DFT results

[r2SCAN+D3(BJ)] Bi2Ge2O7 (C2/m), (110) surface, 5.7 Å film: surface energy = 0.82 J/m²
[hybrid DFT (HSE06)] In2Ga3P5(100) slab (I-4m2), 4.0 Å thick: surface energy = 0.59 J/m²
[DFT (r2SCAN)] Rh4CuAl5(101) slab (P4/mmm), 11.6 Å thick: surface energy = 2.64 J/m²
[hybrid DFT (HSE06)] TiPd2Au4(100) slab (C2/m), 13.5 Å thick (remark: doubtful: it includes the strain energy of another functional's geometry): surface energy = 1.37 J/m²
[DFT-LDA] NiSi2(311) slab (Fm-3m), 19.5 Å thick (remark: doubtful: it includes the strain energy of another functional's geometry): surface energy = 1.61 J/m²
[MACE-MPA-0 (machine-learned potential)] SiC(010) slab (Amm2), 15.7 Å thick: surface energy = 1.89 J/m² [lab value: SiC (hexagonal, P63mc): mean surface energy 3 J/m²]
[HISS] Y7Pd2S2(010) slab (Imm2), 22.3 Å thick (remark: doubtful: it includes the strain energy of another functional's geometry): surface energy = 1.43 J/m²
[DFT (PBEsol)] TaIr5(100) slab (Cmmm), 5.8 Å thick: surface energy = 3.56 J/m²
[DFT (r2SCAN)] HfZr2TiN2(010) slab (Amm2), 7.6 Å thick (remark: doubtful: it includes the strain energy of another functional's geometry): surface energy = 2.37 J/m²
[MACE-MPA-0 (machine-learned potential)] HfV3C4(11-20) slab (R-3m), 7.5 Å thick: surface energy = 2.31 J/m²
[PET-MAD-S 1.6 (machine-learned potential)] Y3Cu2Zn4 (C2/m), (001) surface, 7.6 Å film: surface energy = 1.11 J/m²
[PET-OMat-S (machine-learned potential)] CdHgS2(11-20) slab (P3m1), 4.1 Å thick: surface energy = 0.18 J/m²
[PET-OMat-S (machine-learned potential)] Hf2S(11-20) slab (P6_3/mmc), 6.7 Å thick: surface energy = 1.74 J/m²
[optB88-vdW] VPd2Au2(110) slab (I4/mmm), 3.9 Å thick (remark: doubtful: it includes the strain energy of another functional's geometry): surface energy = 1.65 J/m²
[vdW-DF2] Mg3Au4Zn (P4/mmm), (110) surface, 4.6 Å film (remark: doubtful: it includes the strain energy of another functional's geometry): surface energy = 0.46 J/m²
[DFT (r2SCAN)] V2Pd5 (C2/c), (001) surface, 10.4 Å film (remark: doubtful: it includes the strain energy of another functional's geometry): surface energy = 1.85 J/m²
[DFT (r2SCAN)] CuCdAlS3 (Cm), (010) surface, 3.8 Å film: surface energy = 0.43 J/m²
[PET-OMAD-S (machine-learned potential)] RhPd5 (Cmmm), (010) surface, 5.8 Å film: surface energy = 1.71 J/m²
[DFT (PBEsol)] Pt4Au5(110) slab (I4/mmm), 18.1 Å thick: surface energy = 1.94 J/m²
[sX-LDA] FrAuSe (Cmcm), (100) surface, 10.9 Å film (remark: doubtful: it includes the strain energy of another functional's geometry): surface energy = 0.18 J/m²
[hybrid DFT (HSE06)] In2AsSb (P4/nmm), (100) surface, 8.5 Å film (remark: doubtful: it includes the strain energy of another functional's geometry): surface energy = 0.34 J/m²
[HISS+SOC] Mg2HgZnS4 (I-42m), (100) surface, 11.3 Å film (remark: doubtful: it includes the strain energy of another functional's geometry): surface energy = 1.07 J/m²
[MACE-MPA-0 (machine-learned potential)] HfGe(001) slab (Cmcm), 9.6 Å thick: surface energy = 1.54 J/m²
[PET-OMat-S (machine-learned potential)] MgScHfFe (P4mm), (110) surface, 6.5 Å film: surface energy = 1.22 J/m²
[DFT (r2SCAN)] Ba2Mg6Sn3(10-10) slab (P-62m), 22.7 Å thick: surface energy = 0.57 J/m²
[r2SCAN+SOC] Ti4InGeC2(11-20) slab (P-6m2), 4.6 Å thick (remark: doubtful: it includes the strain energy of another functional's geometry): surface energy = 2.31 J/m²
[hybrid DFT (HSE06)] Y5TiN6(010) slab (C2/m), 10.1 Å thick (remark: doubtful: it includes the strain energy of another functional's geometry): surface energy = 1.84 J/m²
[hybrid DFT (HSE06)] Ca2CuGe2(010) slab (C2/m), 6.5 Å thick (remark: doubtful: it includes the strain energy of another functional's geometry): surface energy = 1.13 J/m²
[hybrid DFT (HSE06)] YNi2Sb2(100) slab (P4/nmm), 8.7 Å thick (remark: doubtful: it includes the strain energy of another functional's geometry): surface energy = 0.85 J/m²
[hybrid DFT (HSE06)] Ba3LaO4(100) slab (I4/mmm), 10.7 Å thick (remark: doubtful: it includes the strain energy of another functional's geometry): surface energy = 0.28 J/m²
[DFT (r2SCAN)] CdHg4S2Se3 (Imm2), (100) surface, 8.5 Å film: surface energy = 0.23 J/m²
[DFT (PBEsol)] Pt5NiGe3(010) slab (Amm2), 11.5 Å thick: surface energy = 1.45 J/m²